Computed values

We ran r2SCAN+U+rVV10 on F4Mo (Fmmm) and found that its enthalpy of formation is -2.65 eV per atom.
We ran r2SCAN+rVV10 on S6U2Zr (C2/m) and found that its enthalpy of formation is -1.71 eV per atom.
We ran r2SCAN on In6MgNiSr2 (P-3m1) and found that its enthalpy of formation is -0.37 eV per atom.
When Ga5Mn2Y (I4/mmm) is calculated with r2SCAN, the enthalpy of formation is -0.37 eV per atom.
We ran r2SCAN+U on Cd2MnO6Pu (R-3) and found that its enthalpy of formation is -2.10 eV per atom.
When As6Sc2Sr3U (C2/m) is calculated with r2SCAN+rVV10, the enthalpy of formation is -1.35 eV per atom.
We ran r2SCAN+rVV10 on EuMgNa2Sb2 (Pmc2_1) and found that its enthalpy of formation is -0.83 eV per atom.
When Na3SrEu2BiSb2 (Amm2) is calculated with r2SCAN+rVV10, the enthalpy of formation is -0.96 eV per atom.
When FeNi4Pt3 (C2/m) is calculated with r2SCAN, the enthalpy of formation is -0.12 eV per atom.
When NbPtRh (Cmcm) is calculated with r2SCAN, the enthalpy of formation is -0.64 eV per atom.
When GaY2Zn5 (Cmcm) is calculated with r2SCAN, the enthalpy of formation is -0.48 eV per atom.
We ran r2SCAN+rVV10 on BeBr10Sc6 (P-1) and found that its enthalpy of formation is -1.60 eV per atom.
We ran r2SCAN on Ag6AuSb (P4/mmm) and found that its enthalpy of formation is 0.01 eV per atom.
We ran r2SCAN on AsHfSbZr (P-3m1) and found that its enthalpy of formation is -1.03 eV per atom.
When Li3PbMnO6 (P1) is calculated with r2SCAN, the enthalpy of formation is -1.64 eV per atom.
When Gd2(C2O4)(HPO3)2·4H2O (P-1) is calculated with r2SCAN, the enthalpy of formation is -1.78 eV per atom.
We ran r2SCAN on Ta2TiW (P4/mmm) and found that its enthalpy of formation is -0.01 eV per atom.
When Y4ScTe5 (I4/mmm) is calculated with r2SCAN+rVV10, the enthalpy of formation is -1.49 eV per atom.
We ran r2SCAN+rVV10 on AlBa3BrS4 (Pnma) and found that its enthalpy of formation is -2.26 eV per atom.
We ran r2SCAN+rVV10 on FrSe3TbZn (Cmcm) and found that its enthalpy of formation is -1.64 eV per atom.
When Cr2O7Zn2 (C2/c) is calculated with r2SCAN+U, the enthalpy of formation is -1.71 eV per atom.
We ran r2SCAN+U on Ac3Al2CrO9 (P-3m1) and found that its enthalpy of formation is -3.52 eV per atom.
When KTlCu2F6 (I422) is calculated with r2SCAN+U, the enthalpy of formation is -2.17 eV per atom.
We ran r2SCAN+rVV10 on RbLuBeSe3 (Cmcm) and found that its enthalpy of formation is -1.61 eV per atom.
We ran r2SCAN on Nb5Rh (Cmmm) and found that its enthalpy of formation is -0.20 eV per atom.
When Cr2V4W3 (C2/m) is calculated with r2SCAN, the enthalpy of formation is 0.00 eV per atom.
We ran r2SCAN+rVV10 on Ba6Bi2ON (Fm-3m) and found that its enthalpy of formation is -1.41 eV per atom.
We ran r2SCAN on Ca2Ge2Ir (C2/m) and found that its enthalpy of formation is -0.76 eV per atom.
When La2Na3ScTe6 (C2/m) is calculated with r2SCAN+rVV10, the enthalpy of formation is -1.55 eV per atom.
We ran r2SCAN on Sr3Zn2Sn2 (Immm) and found that its enthalpy of formation is -0.60 eV per atom.
We ran r2SCAN on W2RhB2 (P4/mbm) and found that its enthalpy of formation is -0.28 eV per atom.
We ran r2SCAN on F8Fr3Zn2 (R-3m) and found that its enthalpy of formation is -2.51 eV per atom.